Mg₂P₂Se₆ (R3̄, no. 148) by HSE06 hybrid DFT → theoretical least direct gap 3.01 eV, theoretical band gap with spin-orbit coupling 3.00 eV
Ca₉Al₄ intermetallic (I4/m, no. 87) by r2SCAN meta-GGA → mean Bader basin volume (Ca) 18.5 Å³, mean Bader basin volume (Al) 59.3 Å³
Zr₃Co₂Zn intermetallic (P4/mmm, no. 123) by r2SCAN meta-GGA → shear modulus 60.6 GPa, Young's modulus 157 GPa, Poisson ratio 0.29, density 7.37 g/cm³, hydrostatic bulk modulus 126 GPa, universal anisotropy index 0.09
Ag₆AuGa intermetallic (P4/mmm, no. 123) by r2SCAN meta-GGA → states at the Fermi level 0.25 per eV per atom
LaZnGa₄ intermetallic (P6/mmm, no. 191) by r2SCAN meta-GGA → unscreened plasma energy of free electrons 5.36 eV, least unscreened plasma energy over polarisations 3.75 eV, lowest plasmon 13.34 eV, plasmonic quality −ε1/ε2 at 633 nm 0.67, sunlight absorbed by an opaque piece 27 %, daylight through a 10 nm film 17 %
SiS (Cmc2₁, no. 36) by r²SCAN+rVV10 → gap slope with pressure 50.9 meV/GPa, theoretical gap slope with log volume -1.14 eV, theoretical least direct gap slope with log volume -3.05 eV, hydrostatic bulk modulus 22.3 GPa
Ta₂NbRh₃ intermetallic (P4/mmm, no. 123) by r2SCAN meta-GGA → bulk modulus 249 GPa
Sc₃Pt₃Zn intermetallic (Cmcm, no. 63) by r2SCAN meta-GGA → electrons per atom (filled shells, Sc 3d) 1.8, band centre from the Fermi level (filled shells, Sc 3d) -2.53 eV, electrons per atom (filled shells, Pt 5d) 9.1, band centre from the Fermi level (filled shells, Pt 5d) -3.93 eV, electrons per atom (filled shells, Zn 3d) 10, band centre from the Fermi level (filled shells, Zn 3d) -7.55 eV